First-principles data

Task: estimate the DFT-r2SCAN result for Ni9PdPt2 in P4/mmm.
Answer: μ0M 0.69 T and P(EF) -77 %